Computed values

Q: What does RPBE ΔSCF on r2SCAN+rVV10 geometries give for a surface Ru atom (bonded to 9 Ru, and to O of the adsorbate; 1.2 Å below the adsorbate-free surface's top heavy atom) beside intact adsorbed MeCHO on (0001) face of ruthenium with 25% of its hcp hollows filled by oxygen in a 2×2 superstructure (adsorbed at an areal density of 0.99/nm²)?
A: The core-level Ru 3d5/2 binding energy (from the Fermi level, calibrated to one measured line) is 279.77 eV and the core-level Ru 3d5/2 binding-energy shift (relative to the substrate's own line) is -0.23 eV.